Relaxed structures from a DFT study of B on Ga's site next to Sc on Ga's site in GaN (P63mc)

They can include metastable forms, forms that only their symmetry keeps from distorting, and reference structures, such as a clean host or a free molecule. Many lattices were held, and may come from another functional. Learned potentials proposed many of the starting structures, and made any amorphous part.

A supercell with the defect (1 B, 34 Ga, 36 N and 1 Sc atoms, charge +1, net moment 1 μB), relaxed in r2SCAN:
72
Lattice="-7.9599 2.7574 5.1846 7.9599 -2.7574 5.1846 4.7759 8.2721 5.1846" pbc="T T T"
N 0.262 1.798 2.054
Ga -1.49 0.915 2.612
B 1.592 1.485 2.736
N 1.589 1.164 4.189
N -1.575 0.928 4.55
N 3.185 3.717 4.543
N 6.435 -1.815 4.568
N 4.763 0.916 4.552
N -3.225 3.696 4.574
N -0.027 3.738 4.551
Ga -0.014 1.902 5.139
Ga 3.198 1.888 5.139
Ga 4.834 -0.924 5.2
Ga -3.179 1.844 5.176
Ga 6.364 1.833 5.18
Ga -1.63 4.62 5.2
Ga 1.587 4.617 5.202
Ga 4.781 4.603 5.18
Ga 3.198 7.362 5.17
N -3.17 1.849 7.131
N 0.026 1.846 7.093
N 3.169 1.82 7.093
N 6.364 1.818 7.138
N 4.753 4.557 7.131
N 7.961 4.57 7.124
N 6.372 7.099 7.082
N -0.009 7.35 7.133
N 3.188 7.369 7.123
N 4.857 -0.923 7.153
N -5.033 4.542 7.24
N -1.666 4.588 7.154
N 1.571 4.6 7.152
Ga -1.559 0.943 7.781
Ga 1.593 0.914 7.776
Ga 4.764 0.919 7.787
Ga 7.971 0.971 7.794
Ga 3.153 3.649 7.783
Ga -3.277 3.67 7.799
Ga -0.033 3.679 7.78
Ga 6.364 3.668 7.776
Ga 9.566 3.69 7.784
Ga -1.602 6.433 7.779
Ga 1.587 6.448 7.774
Ga 4.703 6.382 7.776
Ga 8.041 6.387 7.776
Ga -4.798 6.477 7.788
Ga 0.036 9.193 7.759
N 1.595 0.896 9.719
N 3.159 3.64 9.745
N -0.003 3.661 9.745
N 6.36 3.691 9.727
N 9.567 3.682 9.732
N -1.598 6.429 9.73
N 1.58 6.439 9.723
N 4.697 6.397 9.706
N 8.057 6.403 9.709
N -3.179 9.187 9.713
N 0.021 9.185 9.715
Sc 6.377 7.454 10.216
Ga -1.582 10.095 10.321
Ga 0.071 1.833 10.42
Ga 3.124 1.819 10.422
Ga 1.584 4.606 10.36
Ga 4.75 4.575 10.359
Ga 7.969 4.583 10.369
Ga -0.007 7.348 10.356
Ga 3.154 7.356 10.378
N 1.59 4.624 12.315
N 4.759 4.579 12.312
N 3.191 7.373 12.329
N 6.39 7.358 12.306
Ga 4.79 6.436 12.941

A supercell with the defect (1 B, 34 Ga, 36 N and 1 Sc atoms, charge +1, net moment 1 μB), relaxed in HSE06:
72
Lattice="-7.9599 2.7574 5.1846 7.9599 -2.7574 5.1846 4.7759 8.2721 5.1846" pbc="T T T"
N 0.263 1.8 2.057
Ga -1.492 0.913 2.615
B 1.593 1.494 2.74
N 1.589 1.163 4.192
N 3.184 3.719 4.544
N 6.436 -1.814 4.569
N -1.574 0.929 4.551
N 4.764 0.918 4.554
N -3.225 3.696 4.575
N -0.027 3.74 4.553
Ga -0.015 1.907 5.137
Ga 3.201 1.892 5.137
Ga 4.836 -0.923 5.199
Ga -3.18 1.845 5.175
Ga 6.365 1.834 5.181
Ga -1.631 4.621 5.199
Ga 1.587 4.62 5.202
Ga 4.781 4.603 5.179
Ga 3.198 7.363 5.169
N -3.17 1.85 7.132
N 0.025 1.847 7.093
N 3.169 1.819 7.093
N 6.366 1.818 7.139
N 4.753 4.555 7.132
N 7.962 4.569 7.125
N 6.372 7.079 7.072
N -0.009 7.349 7.133
N 3.188 7.369 7.124
N 4.857 -0.923 7.153
N -5.034 4.545 7.243
N -1.665 4.589 7.155
N 1.572 4.6 7.152
Ga -1.558 0.943 7.779
Ga 1.593 0.916 7.776
Ga 4.766 0.919 7.785
Ga 7.973 0.975 7.796
Ga 3.154 3.648 7.781
Ga -3.274 3.669 7.802
Ga -0.031 3.68 7.779
Ga 6.364 3.669 7.776
Ga 9.565 3.689 7.783
Ga -1.603 6.434 7.778
Ga 1.585 6.447 7.774
Ga 4.695 6.375 7.776
Ga 8.048 6.381 7.778
Ga -4.799 6.48 7.79
Ga 0.036 9.191 7.758
N 1.596 0.895 9.721
N 3.159 3.64 9.745
N -0.002 3.661 9.745
N 6.36 3.692 9.728
N 9.567 3.684 9.732
N -1.598 6.43 9.73
N 1.58 6.439 9.723
N 4.697 6.398 9.705
N 8.057 6.405 9.709
N -3.182 9.186 9.711
N 0.023 9.184 9.714
Sc 6.376 7.452 10.221
Ga -1.582 10.09 10.306
Ga 0.072 1.834 10.418
Ga 3.123 1.82 10.42
Ga 1.584 4.605 10.36
Ga 4.75 4.575 10.359
Ga 7.969 4.583 10.368
Ga -0.007 7.347 10.356
Ga 3.152 7.356 10.377
N 1.59 4.625 12.316
N 4.757 4.578 12.312
N 3.19 7.374 12.328
N 6.389 7.359 12.311
Ga 4.787 6.435 12.94

A supercell with the defect (1 B, 34 Ga, 36 N and 1 Sc atoms, charge +1, net moment 1 μB), relaxed in PBEsol:
72
Lattice="-7.9599 2.7574 5.1846 7.9599 -2.7574 5.1846 4.7759 8.2721 5.1846" pbc="T T T"
N 0.259 1.796 2.05
Ga -1.49 0.913 2.61
B 1.593 1.458 2.724
N 1.589 1.17 4.192
N -1.575 0.926 4.549
N 3.186 3.716 4.544
N 6.433 -1.815 4.567
N 4.763 0.915 4.551
N -3.224 3.694 4.572
N -0.026 3.737 4.55
Ga -0.013 1.9 5.139
Ga 3.199 1.886 5.141
Ga 4.83 -0.927 5.198
Ga -3.179 1.842 5.176
Ga 6.363 1.832 5.18
Ga -1.63 4.617 5.199
Ga 1.588 4.615 5.202
Ga 4.784 4.606 5.181
Ga 3.198 7.363 5.173
N -3.175 1.844 7.131
N 0.023 1.845 7.093
N 3.169 1.821 7.094
N 6.364 1.815 7.138
N 4.754 4.556 7.131
N 7.962 4.566 7.124
N 6.37 7.156 7.109
N -0.009 7.35 7.136
N 3.189 7.365 7.125
N 4.854 -0.926 7.153
N -5.028 4.541 7.235
N -1.666 4.586 7.153
N 1.571 4.599 7.152
Ga -1.564 0.942 7.78
Ga 1.591 0.912 7.773
Ga 4.764 0.916 7.785
Ga 7.974 0.966 7.793
Ga -3.278 3.665 7.797
Ga -0.031 3.677 7.78
Ga 3.154 3.651 7.786
Ga 6.366 3.665 7.775
Ga 9.566 3.69 7.786
Ga -1.602 6.431 7.778
Ga 1.591 6.448 7.775
Ga 4.727 6.395 7.767
Ga 8.013 6.396 7.765
Ga -4.799 6.472 7.788
Ga 0.029 9.196 7.76
N 1.595 0.897 9.714
N 3.16 3.639 9.746
N -0.002 3.662 9.744
N 6.361 3.69 9.727
N 9.568 3.68 9.734
N -1.599 6.429 9.73
N 1.579 6.44 9.725
N 4.696 6.392 9.705
N 8.055 6.399 9.706
N -3.176 9.192 9.719
N 0.015 9.189 9.719
Sc 6.376 7.455 10.195
Ga 0.07 1.832 10.419
Ga 3.125 1.816 10.421
Ga 1.584 4.606 10.361
Ga 4.752 4.576 10.36
Ga 7.969 4.584 10.369
Ga -0.009 7.351 10.357
Ga 3.157 7.354 10.378
Ga -1.581 10.103 10.361
N 1.59 4.624 12.315
N 4.759 4.58 12.315
N 3.193 7.371 12.331
N 6.39 7.359 12.292
Ga 4.796 6.44 12.942

A supercell with the defect (1 B, 34 Ga, 36 N and 1 Sc atoms, charge +1, net moment 1 μB), relaxed in RPBE:
72
Lattice="-7.9599 2.7574 5.1846 7.9599 -2.7574 5.1846 4.7759 8.2721 5.1846" pbc="T T T"
N 0.264 1.785 2.049
Ga -1.486 0.913 2.61
B 1.593 1.452 2.723
N 1.589 1.157 4.185
N -1.574 0.925 4.549
N -0.026 3.735 4.55
N 3.185 3.715 4.543
N 6.434 -1.814 4.568
N 4.762 0.914 4.551
N -3.224 3.695 4.573
Ga -0.011 1.896 5.138
Ga 3.197 1.883 5.139
Ga 4.831 -0.926 5.201
Ga -3.178 1.842 5.175
Ga 6.362 1.831 5.18
Ga -1.63 4.617 5.199
Ga 1.587 4.615 5.202
Ga 4.784 4.606 5.181
Ga 3.198 7.363 5.171
N -3.171 1.846 7.13
N 0.025 1.844 7.09
N 3.169 1.821 7.092
N 6.364 1.814 7.137
N 4.756 4.56 7.132
N 7.959 4.572 7.124
N 6.371 7.178 7.118
N -0.01 7.351 7.137
N 3.188 7.367 7.123
N 4.857 -0.925 7.156
N -5.033 4.53 7.235
N -1.668 4.585 7.154
N 1.57 4.599 7.153
Ga -1.562 0.943 7.781
Ga 1.592 0.911 7.772
Ga 4.763 0.917 7.786
Ga 7.973 0.961 7.791
Ga -3.281 3.666 7.796
Ga -0.034 3.676 7.779
Ga 3.154 3.651 7.785
Ga 6.366 3.666 7.775
Ga 9.565 3.691 7.786
Ga -1.602 6.43 7.779
Ga 1.59 6.449 7.775
Ga 4.723 6.398 7.771
Ga 8.019 6.401 7.77
Ga -4.8 6.468 7.786
Ga 0.03 9.198 7.759
N 1.595 0.898 9.712
N 3.161 3.639 9.746
N -0.004 3.66 9.744
N 6.361 3.69 9.727
N 9.567 3.681 9.734
N -1.599 6.428 9.73
N 1.579 6.441 9.725
N 4.699 6.395 9.709
N 8.053 6.402 9.711
N -3.174 9.193 9.72
N 0.014 9.191 9.72
Sc 6.376 7.456 10.198
Ga 0.07 1.832 10.42
Ga 3.125 1.817 10.422
Ga 1.583 4.606 10.359
Ga 4.752 4.576 10.36
Ga 7.968 4.584 10.37
Ga -0.01 7.353 10.357
Ga 3.156 7.354 10.381
Ga -1.581 10.109 10.359
N 1.589 4.623 12.313
N 4.758 4.577 12.315
N 3.193 7.371 12.334
N 6.391 7.359 12.287
Ga 4.798 6.438 12.941
